At the r2SCAN level, Sr2AuGe2 (C2/m) shows a N(EF) of 0.44 per eV per atom.
According to r2SCAN, Pd9Bi2Sb (P4/mmm) has a N(EF) of 0.94 per eV per atom.
According to r2SCAN, FeSc2Zr (Imm2, orthorhombic) has a N(EF) of 0.96 per eV per atom.
According to r2SCAN, As3La2NiPd4 (P-4m2, tetragonal) has a N(EF) of 0.53 per eV per atom.
At the r2SCAN level, Sr2Pd3AlSn4 (P-4m2) shows a N(EF) of 0.40 per eV per atom.
At the r2SCAN level, Y2AuGe3 (Fmmm) shows a N(EF) of 0.30 per eV per atom.
At the r2SCAN level, EuNiH3 (Pm-3m) shows a N(EF) of 0.43 per eV per atom.
According to r2SCAN, Ge3Te3Y10 (P-62m, hexagonal) has a N(EF) of 0.54 per eV per atom.
According to r2SCAN, Pd5Pt6Sb (Immm, orthorhombic) has a N(EF) of 1.21 per eV per atom.
At the r2SCAN level, Al8CeMn4 (I4/mmm, tetragonal) shows a N(EF) of 0.47 per eV per atom.
At the r2SCAN level, As3CaLa2Rh4 (P-4m2, tetragonal) shows a N(EF) of 0.28 per eV per atom.
At the r2SCAN level, CuScZn11 (C2/m, monoclinic) shows a N(EF) of 0.24 per eV per atom.
According to r2SCAN, Ba2Au4GeSi3 (P-4m2) has a N(EF) of 0.42 per eV per atom.
At the r2SCAN level, Fe6Pd5Au (Immm) shows a N(EF) of 0.58 per eV per atom.
According to r2SCAN, BiSc4Te2Se (P2/m) has a N(EF) of 0.57 per eV per atom.
According to r2SCAN, HfIrRhSc (F-43m, cubic) has a N(EF) of 0.61 per eV per atom.
According to r2SCAN, MgTi2 (Cmcm) has a N(EF) of 0.44 per eV per atom.
At the r2SCAN+U level, OTi (P1, triclinic) shows a N(EF) of 0.039 per eV per atom.
At the r2SCAN+U level, Ca5FeMn7O24Sr3 (Cm, monoclinic) shows a N(EF) of 0.047 per eV per atom.
At the r2SCAN level, CaPdCuSi2 (I-4m2) shows a N(EF) of 0.42 per eV per atom.
At the r2SCAN level, Y5SiS5 (C2/m) shows a N(EF) of 0.19 per eV per atom.
According to r2SCAN, Co2La6Mg (Immm, orthorhombic) has a N(EF) of 1.14 per eV per atom.
According to r2SCAN, Ge2La6Sn (Immm, orthorhombic) has a N(EF) of 0.73 per eV per atom.
According to r2SCAN+rVV10, BiNd2 (I4/mmm, tetragonal) has a N(EF) of 0.81 per eV per atom.